When melt-quenched amorphous Ge₀.₄₆Te₀.₅₄ is calculated with r²SCAN+rVV10 (remark: a learned potential made the glass; this method failed its lab check; its conductivities tend to be low), the κAF(300 K) is 0.179 W m⁻¹ K⁻¹ and the thermal diffusivity coefficient at 300 K is 0.135 mm²/s.
When melt-quenched amorphous Ge₀.₀₈Sb₀.₄Se₀.₅₂ is calculated with r²SCAN+rVV10 (remark: a learned potential made the glass; this method failed its lab check; its conductivities tend to be low), the κAF(300 K) is 0.155 W m⁻¹ K⁻¹ and the thermal diffusivity coefficient at 300 K is 0.119 mm²/s.
When amorphous As13Se56Te31 is calculated with r²SCAN+rVV10 (remark: a learned potential made the glass; this method failed its lab check; its conductivities tend to be low), the κAF(300 K) is 0.135 W m⁻¹ K⁻¹ and the thermal diffusivity coefficient at 300 K is 0.109 mm²/s.
We ran r²SCAN+rVV10 on amorphous Si50As20Te30 (remark: a learned potential made the glass; this method failed its lab check; its conductivities tend to be low) and found that its κAF(300 K) is 0.169 W m⁻¹ K⁻¹ and its thermal diffusivity coefficient at 300 K is 0.129 mm²/s.
When melt-quenched amorphous In₀.₅₇Ga₀.₃₃Si₀.₁O₁.₅₅ is calculated with r²SCAN+rVV10 (remark: a learned potential made the glass; this method failed its lab check; its conductivities tend to be low), the κAF(300 K) is 0.725 W m⁻¹ K⁻¹ and the thermal diffusivity coefficient at 300 K is 0.297 mm²/s.
When amorphous B78C13H9 at 2.095 g/cm³ is calculated with r²SCAN+rVV10 (remark: a learned potential made the glass; this method failed its lab check; its conductivities tend to be low), the κAF(300 K) is 1.32 W m⁻¹ K⁻¹ and the thermal diffusivity coefficient at 300 K is 0.547 mm²/s.
We ran r²SCAN+rVV10 on melt-quenched amorphous Hf₀.₃₃Al₀.₂₉La₀.₂₅Zr₀.₁₃O₁.₇₃ (remark: a learned potential made the glass; this method failed its lab check; its conductivities tend to be low) and found that its κAF(300 K) is 0.778 W m⁻¹ K⁻¹ and its thermal diffusivity coefficient at 300 K is 0.335 mm²/s.
We ran r²SCAN+rVV10 on melt-quenched amorphous B-Si-N (24 at.% Si and 9 at.% N, balance B, 2.292 g/cc) (remark: a learned potential made the glass; this method failed its lab check; its conductivities tend to be low) and found that its κAF(300 K) is 0.990 W m⁻¹ K⁻¹ and its thermal diffusivity coefficient at 300 K is 0.449 mm²/s.
We ran r²SCAN+rVV10 on amorphous Ge23Sn14Te32Se31 (remark: a learned potential made the glass; this method failed its lab check; its conductivities tend to be low) and found that its κAF(300 K) is 0.150 W m⁻¹ K⁻¹ and its thermal diffusivity coefficient at 300 K is 0.118 mm²/s.
We ran r²SCAN+rVV10 on melt-quenched amorphous Si₀.₆La₀.₂₄B₀.₁₆O₁.₈ (remark: a learned potential made the glass; this method failed its lab check; its conductivities tend to be low) and found that its κAF(300 K) is 0.643 W m⁻¹ K⁻¹ and its thermal diffusivity coefficient at 300 K is 0.348 mm²/s.
When melt-quenched amorphous Ge₀.₁₂Sb₀.₂₂Se₀.₁₃S₀.₅₃ is calculated with r²SCAN+rVV10 (remark: a learned potential made the glass; this method failed its lab check; its conductivities tend to be low), the κAF(300 K) is 0.162 W m⁻¹ K⁻¹ and the thermal diffusivity coefficient at 300 K is 0.121 mm²/s.
When melt-quenched amorphous Ge₀.₄₄As₀.₀₆Sb₀.₂Te₀.₃ is calculated with r²SCAN+rVV10 (remark: a learned potential made the glass; this method failed its lab check; its conductivities tend to be low), the κAF(300 K) is 0.173 W m⁻¹ K⁻¹ and the thermal diffusivity coefficient at 300 K is 0.127 mm²/s.
We ran r²SCAN+rVV10 on melt-quenched amorphous In₀.₉₁Sn₀.₀₉Ox (remark: a learned potential made the glass; this method failed its lab check; its conductivities tend to be low) and found that its κAF(300 K) is 0.822 W m⁻¹ K⁻¹ and its thermal diffusivity coefficient at 300 K is 0.331 mm²/s.
When amorphous Ti51Ba49 oxide is calculated with r²SCAN+rVV10 (remark: a learned potential made the glass; this method failed its lab check; its conductivities tend to be low), the κAF(300 K) is 0.543 W m⁻¹ K⁻¹ and the thermal diffusivity coefficient at 300 K is 0.274 mm²/s.
We ran r²SCAN+rVV10 on melt-quenched amorphous Si₀.₃₄Te₀.₂₉Se₀.₃₇ (remark: a learned potential made the glass; this method failed its lab check; its conductivities tend to be low) and found that its κAF(300 K) is 0.141 W m⁻¹ K⁻¹ and its thermal diffusivity coefficient at 300 K is 0.126 mm²/s.
We ran r²SCAN+rVV10 on amorphous Si53C47 at 2.259 g/cm³ (remark: a learned potential made the glass; this method failed its lab check; its conductivities tend to be low) and found that its κAF(300 K) is 0.946 W m⁻¹ K⁻¹ and its thermal diffusivity coefficient at 300 K is 0.538 mm²/s.
We ran r²SCAN+rVV10 on melt-quenched amorphous Ge₀.₂₈Te₀.₁₇Se₀.₅₅ (remark: a learned potential made the glass; this method failed its lab check; its conductivities tend to be low) and found that its κAF(300 K) is 0.139 W m⁻¹ K⁻¹ and its thermal diffusivity coefficient at 300 K is 0.113 mm²/s.
When melt-quenched amorphous silicon-nitrogen-hydrogen (84 at.% Si, 8 at.% N and 8 at.% H, 2.337 g/cc) is calculated with r²SCAN+rVV10 (remark: a learned potential made the glass; this method failed its lab check; its conductivities tend to be low), the κAF(300 K) is 0.724 W m⁻¹ K⁻¹ and the thermal diffusivity coefficient at 300 K is 0.413 mm²/s.
When melt-quenched amorphous As₀.₄₉Te₀.₅₁ is calculated with r²SCAN+rVV10 (remark: a learned potential made the glass; this method failed its lab check; its conductivities tend to be low), the κAF(300 K) is 0.137 W m⁻¹ K⁻¹ and the thermal diffusivity coefficient at 300 K is 0.108 mm²/s.
We ran r²SCAN+rVV10 on melt-quenched amorphous Si₀.₅₇Ge₀.₂₉Ca₀.₁₄O₁.₈₆ (remark: a learned potential made the glass; this method failed its lab check; its conductivities tend to be low) and found that its κAF(300 K) is 0.727 W m⁻¹ K⁻¹ and its thermal diffusivity coefficient at 300 K is 0.390 mm²/s.
When melt-quenched amorphous N-Si (46 at.% Si, balance N, 2.994 g/cc) is calculated with r²SCAN+rVV10 (remark: a learned potential made the glass; this method failed its lab check; its conductivities tend to be low), the κAF(300 K) is 1.44 W m⁻¹ K⁻¹ and the thermal diffusivity coefficient at 300 K is 0.697 mm²/s.
When amorphous C65B25N10 at 2.802 g/cm³ is calculated with r²SCAN+rVV10 (remark: a learned potential made the glass; this method failed its lab check; its conductivities tend to be low), the κAF(300 K) is 2.00 W m⁻¹ K⁻¹ and the thermal diffusivity coefficient at 300 K is 0.907 mm²/s.
When melt-quenched amorphous Si₀.₆₇La₀.₃₃O₁.₈₃ is calculated with r²SCAN+rVV10 (remark: a learned potential made the glass; this method failed its lab check; its conductivities tend to be low), the κAF(300 K) is 0.640 W m⁻¹ K⁻¹ and the thermal diffusivity coefficient at 300 K is 0.330 mm²/s.
We ran r²SCAN+rVV10 on melt-quenched amorphous Hf₀.₆₁Zr₀.₃₂Y₀.₀₇O₁.₉₆ (remark: a learned potential made the glass; this method failed its lab check; its conductivities tend to be low) and found that its κAF(300 K) is 0.888 W m⁻¹ K⁻¹ and its thermal diffusivity coefficient at 300 K is 0.347 mm²/s.
We ran r²SCAN+rVV10 on melt-quenched amorphous Ge₀.₄₆As₀.₁₈Se₀.₃₆ (remark: a learned potential made the glass; this method failed its lab check; its conductivities tend to be low) and found that its κAF(300 K) is 0.202 W m⁻¹ K⁻¹ and its thermal diffusivity coefficient at 300 K is 0.135 mm²/s.
When amorphous Hf72Sr28 oxynitride with 29% N is calculated with r²SCAN+rVV10 (remark: a learned potential made the glass; this method failed its lab check; its conductivities tend to be low), the κAF(300 K) is 0.694 W m⁻¹ K⁻¹ and the thermal diffusivity coefficient at 300 K is 0.311 mm²/s.
We ran r²SCAN+rVV10 on melt-quenched amorphous Si₀.₇₃Al₀.₂₇O₁.₈₇ (remark: a learned potential made the glass; this method failed its lab check; its conductivities tend to be low) and found that its κAF(300 K) is 0.955 W m⁻¹ K⁻¹ and its thermal diffusivity coefficient at 300 K is 0.533 mm²/s.
We ran r²SCAN+rVV10 on melt-quenched amorphous Si₀.₅₈Ca₀.₁₆Ti₀.₁₅Al₀.₁₁O₁.₇₈ (remark: a learned potential made the glass; this method failed its lab check; its conductivities tend to be low) and found that its κAF(300 K) is 0.879 W m⁻¹ K⁻¹ and its thermal diffusivity coefficient at 300 K is 0.446 mm²/s.
When melt-quenched amorphous silicon strontium oxynitride (Sr/(Si+Sr) = 0.17, N/(N+O) = 0.67) is calculated with r²SCAN+rVV10 (remark: a learned potential made the glass; this method failed its lab check; its conductivities tend to be low), the κAF(300 K) is 0.906 W m⁻¹ K⁻¹ and the thermal diffusivity coefficient at 300 K is 0.474 mm²/s.
We ran r²SCAN+rVV10 on melt-quenched amorphous Si-C (38 at.% C, balance Si, 2.555 g/cc) (remark: a learned potential made the glass; this method failed its lab check; its conductivities tend to be low) and found that its κAF(300 K) is 0.957 W m⁻¹ K⁻¹ and its thermal diffusivity coefficient at 300 K is 0.495 mm²/s.
When melt-quenched amorphous Zr₀.₃₉Hf₀.₃₅Ti₀.₁₇La₀.₀₉O₁.₉₆ is calculated with r²SCAN+rVV10 (remark: a learned potential made the glass; this method failed its lab check; its conductivities tend to be low), the κAF(300 K) is 0.895 W m⁻¹ K⁻¹ and the thermal diffusivity coefficient at 300 K is 0.357 mm²/s.
We ran r²SCAN+rVV10 on melt-quenched amorphous B-N (30 at.% N, balance B, 2.633 g/cc) (remark: a learned potential made the glass; this method failed its lab check; its conductivities tend to be low) and found that its κAF(300 K) is 1.77 W m⁻¹ K⁻¹ and its thermal diffusivity coefficient at 300 K is 0.708 mm²/s.